Simulation summary

Crystal	Space group	experiment	Theory	Result
hexagonal RaCa₂Y₆O₁₂	P6̄	-	r2SCAN	average partial charge on radium by Bader partitioning 1.56 e; average partial charge on calcium by Bader partitioning 1.58 e; average partial charge on yttrium by Bader partitioning 2.18 e; average partial charge on oxygen by Bader partitioning -1.49 e
monoclinic Y₆C₂AsS₃	C2/m	-	r2SCAN	shear elastic modulus 70.9 GPa; modulus of elasticity in tension 172 GPa; Poisson's ratio ν 0.21; ρ 4.94 g cm⁻³; B 99.2 GPa; elastic anisotropy index Aᵁ 0.20
Co2Ni3Ir	Cmmm	-	r2SCAN	spontaneous magnetization 1.20 T; electron spin polarisation at εF -36 %
CaTa6C3S6	C2/m	-	r2SCAN	ΔHf -1.2 eV per atom
orthorhombic MoP₂O₈	P2₁2₁2	-	r²SCAN+rVV10	P–O nearest-neighbor distance 1.48 angstrom; Mo–O nearest-neighbor distance 1.68 angstrom
monoclinic GdCrI₆	C2	-	HSE06	calculated electronic band gap 1.9 eV
monoclinic Rb₂LiVCl₆	C2/m	-	HSE06	calculated electronic band gap 2.9 eV
orthorhombic ZrIrP	Pnma	-	r2SCAN	average partial charge on zirconium by Bader partitioning 1.68 e; average partial charge on iridium by Bader partitioning -0.86 e; average partial charge on phosphorus by Bader partitioning -0.82 e
triclinic WSCl₄	P1̄	-	r²SCAN+U+rVV10 shifted to the HSE06 gap	optical absorption edge at 1 μm⁻¹ (direct transitions only) 2.78 eV; calculated onset energy in excess of the band gap Eg 0.02 eV; optical absorption edge at 10 μm⁻¹ (direct transitions only) 2.96 eV; α_direct at λ = 589 nm 0.00 per μm; ideal solar cell efficiency for a 0.5 μm thick absorber with direct absorption only 7.4 %
TiO2	Pnma	TiO2 (anatase, I41/amd): electron mass 1 m_e (smallest effective mass, slightly oxygen-deficient)	r2SCAN	me* along b 1.8 m0; me* along a 3.7 m0; effective mass of electrons along the crystallographic c axis 4.9 m0
tetragonal Sr₂MgPt₄Ge₃	P4̄m2	-	r2SCAN	bandwidth of hyperbolic dispersion 0.00 eV; mean imaginary part of the interband dielectric function from 800 to 2500 nm 33
monoclinic ordered LiInTe₀.₅Se₁.₅	C2	-	r²SCAN+rVV10 shifted to the HSE06 gap	calculated onset energy in excess of the band gap Eg 0.10 eV; optical absorption edge at 10 μm⁻¹ (direct transitions only) 3.20 eV; α_direct at λ = 589 nm 0.00 per μm; ideal solar cell efficiency for a 0.5 μm thick absorber with direct absorption only 12.4 %
tetragonal Nb₂CoPt₉	P4/mmm	-	r2SCAN	total magnetic moment per atom 0.0 Bohr magnetons per atom
orthorhombic HfTaAs	Pnma	-	r2SCAN	mean imaginary part of the interband dielectric function from 800 to 2500 nm 35
CsLaCoCl6	C2	-	r²SCAN+U+rVV10	centroid of the occupied Co 3d PDOS (E_VBM = 0) -2.57 eV; Cl 3p electron count per atom (filled states) 5.6; centroid of the occupied Cl 3p PDOS (E_VBM = 0) -1.32 eV
orthorhombic Cu₂CdSnSe₂S₂	Fmm2	-	r2SCAN	Sn 5p electron count per atom (filled states) 2.0; Se 4p electron count per atom (filled states) 4.8; centroid of the occupied Se 4p PDOS (E_VBM = 0) -3.52 eV; S 3p electron count per atom (filled states) 4.9; centroid of the occupied S 3p PDOS (E_VBM = 0) -4.04 eV